DFT results

crystal, symmetry, functional, result
TlLaW2O8, "C2/m, No. 12", r²SCAN, average volume per atom 14.7 Å³/atom
Sr2Ir4ZnSn3, P-4m2, r²SCAN, R(450 nm) 52 %; R(550 nm) 55 %; R(633 nm) 57 %; R(650 nm) 57 %
K2CeUS4, "P2/m, No. 10", r2SCAN+rVV10, shortest U–S bond length 2.83 Å; shortest Ce–S bond length 2.87 Å; shortest K–S bond length 3.19 Å
Sc5Mg2Rh2Cu, "P4/mbm, No. 127", r²SCAN, mean atoms-in-molecules (AIM) charge on Sc 1.34 e; mean atoms-in-molecules (AIM) charge on Mg 0.61 e; mean atoms-in-molecules (AIM) charge on Rh -2.92 e; mean atoms-in-molecules (AIM) charge on Cu -2.06 e
FePt2, "C2/m, No. 12", r²SCAN, average Bader volume of Fe 10.0 Å³; average Bader volume of Pt 16.8 Å³
ordered Ba2GeTe2.5Se1.5, "P1, No. 1", r2SCAN+rVV10, hole mass 4° off the a-axis 0.23 mₑ; hole effective mass mh* at 4° from the b* axis 1.4 mₑ; hole effective mass at 3° from the c axis 1.8 mₑ
LaCu2Sb2O4Se2, "I4/mmm, No. 139", r2SCAN+rVV10, La-5d N(EF) per eV per La atom 0.016; La-4f N(EF) per eV per La atom 0.003; Cu-3d N(EF) per eV per Cu atom 0.36; Sb-5s N(EF) per eV per Sb atom 0.033; Sb-5p N(EF) per eV per Sb atom 0.070; O-2p N(EF) per eV per O atom 0.015
Sr3CuFe2O9, P-3m1, r2SCAN+U, E_form -2.02 eV atom⁻¹
ordered IrSn0.75Ge0.25, "Pm, No. 6", r²SCAN, Ge 4s PDOS per atom integrated over occupied states 1.5; DOS-weighted average of E − EF over occupied Ge 4s states -9.22 eV; Ge 4p PDOS per atom integrated over occupied states 2.6; DOS-weighted average of E − EF over occupied Ge 4p states -4.06 eV
Cs3Sc2PuTe6, "C2/m, No. 12", r2SCAN+rVV10 shifted to the HSE06 gap, "refractive index approximately perpendicular to (001) at a wavelength of 589 nm 2.62; n (λ = 589 nm, E at 30° to a) 2.79; RI at 589 nm (vibration direction 30° from b) 2.94"
La8Mg, I4/mmm, r²SCAN, density of states at the Fermi level 1.36 per eV per atom
RuMo2Te4, P1, r2SCAN+rVV10, mean atoms-in-molecules (AIM) charge on Ru -0.11 e; mean atoms-in-molecules (AIM) charge on Mo 0.68 e; mean atoms-in-molecules (AIM) charge on Te -0.31 e
Cu2O(SeO4), C2/c, r²SCAN, E_form -0.64 eV atom⁻¹
PbFe3O(PO4)3, "P21/m, No. 11", r2SCAN+U, hydrostatic pressure coefficient of the energy gap 0.5 meV/GPa; calculated ∂Eg/∂(ln V) -0.04 eV; logarithmic volume derivative of the magnetic moment 0.05; bulk modulus B 85.4 GPa
Sr2Rh5As4, "Fmmm, No. 69", r²SCAN, color coordinate L* 74; a* 1; CIELAB yellow-blue coordinate b* 4; chroma in the CIE L*a*b* colour space 4
Ba6Sr10Ca, P-31m, r²SCAN, shortest Ba–Sr bond length 4.05 Å; NN Sr–Sr separation 4.19 Å; shortest Sr–Ca bond length 4.47 Å